Computed values

NiAl (CsCl structure) Σ3 (111)[1-10] STGB containing interstitial F, with 3.52 solute atoms per square nanometre by LAK + Landauer transport (remark: the same calculation in r2SCAN missed its lab check on pure metals' clean boundaries; the solute changed the boundary's structure; may not be converged) => segregation-induced change in GB specific resistance 0.597 fΩ m², resistance–area product (RA) 1.31 fΩ m², ⟨R⟩, average electron reflection probability 58.6 %, Landauer conductance per unit cross-sectional area 0.4460 ×10¹⁵ S/m²
vacuum-separated ZrO2 (001) slab containing 6 cation planes and constructed from the non-centrosymmetric orthorhombic structure (space group Pca2_1), polar direction [001], H2O taken up on top and bottom (1 each per 27 Å² cell), faces identified by the polarization of the freshly cut slab by LDA on r2SCAN+rVV10 geometries (remark: not checked against measurements; the film left that phase as it relaxed, and what it became depends on the search; sensitive to the arrangement of H) => vacuum level (VL) offset of the +P face with respect to the −P face -0.12 eV
the gas-phase reaction GeH3(SMe) → GeH3 + SMe by PBE0-D3(BJ) (remark: not checked against measurements) => bond dissociation energy at 298 K (as an enthalpy) 301.3 kJ mol⁻¹, entropy of reaction, ΔS_rxn (T = 298 K, P = 1 bar) 151 J/(mol K)
amorphous indium gallium zinc oxide with an atomic ratio of In:Ga:Zn = 2:1:1, In atom (bonded to 5 O at 2.10 to 2.23 Å), melt-quench model no. 1, without defects by r²SCAN (remark: such values missed their lab check, which had only other elements; a learned potential made the glass; the sign means little, as η is near 1) => ¹¹⁵In NQCC (C_Q) 43 MHz, quadrupolar asymmetry parameter ηQ 0.98
alpha-quartz GeO2 (P3121), Si on O's site by HSE (remark: this charge state isn't settled) => minimum Si–O interatomic distance in charge state +4 1.60 Å, silicon displacement from the lattice site in the +4 charge state 1.61 Å, minimum Si–O interatomic distance in charge state +3 1.61 Å, silicon displacement from the lattice site in the +3 charge state 1.55 Å, minimum Si–O interatomic distance in charge state +2 1.58 Å, silicon displacement from the lattice site in the +2 charge state 2.35 Å
substitutional Ta on the Si site 3.1 Å below the Ni-terminated δ-Ni2Si(100) surface, axis convention b < a < c by rev-vdW-DF2 => perpendicular height of tantalum measured from the outermost atoms of the clean surface -2.92 Å, displacement Δr of Ta from its nominal lattice site 0.15 Å, shortest d(Ta–Ni) 2.40 Å, Bader net atomic charge Q(Ta) 1.15 e, greatest distance moved by a host atom 0.22 Å
a 6-atom Cu cluster on bare TiN(111), ending in Ti, unreacted with the surface by r2SCAN+rVV10 (remark: this method missed its lab check; a larger cell may hold a lower, longer shape; the slab's magnetism may be an artefact) => energy of the heaped or upright form less the flat-lying form 1.13 eV
beta-gallium(III) oxide, carbon-for-gallium substitution, at the 4i position with 4 O nearest neighbours at 1.85 Å on average by r²SCAN => minimum C–O interatomic distance in charge state +1 1.27 Å, carbon displacement from the lattice site in the +1 charge state 0.54 Å
otherwise clean Si(001)-2×1 with an in-plane strain of −1.5%, reaction SiH2* → SiH* + H* (decomposition of an adsorbed fragment; the group's H moves to a surface Si atom that is bonded to its site) bridging neighbouring atoms of two dimers in one row (Si and Si), surface cell area 2.29 nm² by r2SCAN+rVV10 (remark: not checked against measurements) => reaction energy to the product at the most stable site found -0.39 eV
am-HfO2 with a surface OH concentration of 6.7 per nm², N atom (bonded to 2 C and Si, and to Hf of the surface) of intact adsorbed SiMe3(NMe2), adsorbate coverage of 0.84 per nm² by r2SCAN ΔSCF on r2SCAN+rVV10 geometries (remark: its lab check passed, but had no case like this; one small patch, and a learned potential made the glass) => N 1s core ionization energy (relative to the vacuum level of the surface with no adsorbate, calibrated using one experimental peak) 403.47 eV
gaseous cyclo[CHCHCHCHCHCHCHCH], 10 Pa in 100 Pa of N2 by unimolecular rate theory on CCSD(T)//PBE0-D3(BJ) (remark: the same calculation in ωB97M-V missed its lab check on main-group rates; faster routes may be missing) => upper bound on the total one-step unimolecular decomposition rate constant, as log10(k/s⁻¹), at 100 °C -39.8, upper bound on the total one-step unimolecular decomposition rate constant, as log10(k/s⁻¹), at 200 °C -27.7, upper bound on the total one-step unimolecular decomposition rate constant, as log10(k/s⁻¹), at 300 °C -19.8, upper bound on the total one-step unimolecular decomposition rate constant, as log10(k/s⁻¹), at 400 °C -14.2
amorphous InGaZnO4, Zn atom (bonded to 4 O; to 5 O without the defect; 2.85 Å from the defect) at interstitial H (charge -1; as a hydroxyl; nearest metals In at 2.4 Å, Zn at 2.5 Å, Ga at 2.6 Å, Zn at 2.9 Å and In at 3.0 Å) by r²SCAN (remark: such values missed their lab check; a learned potential made the glass; the structure isn't a minimum in HSE06; it may ionize in a larger cell; metals trap two of the electrons, and in HSE06 such forms are almost never as stable as charge +1) => electric quadrupole interaction constant C_Q(⁶⁷Zn) 20.3 MHz, quadrupolar asymmetry parameter ηQ 0.35
zincblende boron phosphide (F-43m, No. 216), magnesium interstitial defect by r2SCAN with HSE06 band edges (remark: a lower state may be missing) => (2+/+) double donor level above the valence band 1.65 eV, (2+/+) double donor level below the conduction band 0.31 eV
antipolar orthorhombic (Pbca) HfO2 doped with 9.38 cat.% Mg, charge-compensated by oxygen vacancies on 4.69% of the O sites, fully relaxed, single Hf29Mg3O61 SQS by r²SCAN (remark: not checked against measurements) => total energy difference with respect to the polar Pca2_1 polymorph -12.4 meV per formula unit
isolated neutral Ru–I atom pair, energetically most favorable electronic state identified by scalar-relativistic r2SCAN => excitation energy from the lowest to the next electron configuration found at 1.8 Å 0.60 eV, excitation energy from the lowest to the next electron configuration found at 2 Å 0.50 eV, excitation energy from the lowest to the next electron configuration found at 2.2 Å 0.24 eV, excitation energy from the lowest to the next electron configuration found at 2.4 Å 0.08 eV
amorphous In-Ga-O with In:Ga = 1:2, In atom (bonded to 5 O; 3.16 Å from the defect) at an O vacancy holding one H (charge +1; as H on metal; the missing O was bonded to 1 In and 2 Ga; nearest metals Ga at 1.9 Å, Ga at 2.0 Å, In at 2.3 Å, In at 3.3 Å and Ga at 3.5 Å) by r²SCAN (remark: not checked against measurements; a learned potential made the glass; without the cell's charged background, about 0.2 eV higher per unit of positive charge; with the core hole its sign may differ) => initial-state In 1s core-level shift (CLS) from the mean In binding energy in the defect-free film 0.36 eV, initial-state ΔBE(In 1s) vs. the same atom without the defect 0.09 eV